At the r²SCAN+rVV10 level, SnSbSe3 (P21/m) shows a ρ of 5.93 g/cc, a signed distance to the hull of all other phases (positive above) of 45 meV/atom, a cohesion energy of 3.20 eV per atom and an electronic density of states at the Fermi level N(EF) of 0.47 per eV per atom.
At the r²SCAN+rVV10 level, LiNiGa2 (No. 123) shows a computed VBM–CBM gap of 0.00 eV.
According to r²SCAN, In3O3N (No. 166) has a shear modulus G of 60 GPa and a Young's modulus E of 160 GPa.
According to r²SCAN, LaTa3O9 (Pnma) has a shear modulus G of 104 GPa and a Young's modulus E of 263 GPa.